Simulation summary

- rhombohedral LaAlO3 (#167), hydrogen interstitial complexed with an aluminum vacancy: HSE (remark: a level of v_Al–H_i may be missing) binding energy Eb (EF = Ev + Eg/2, positive = bound) 2.22 eV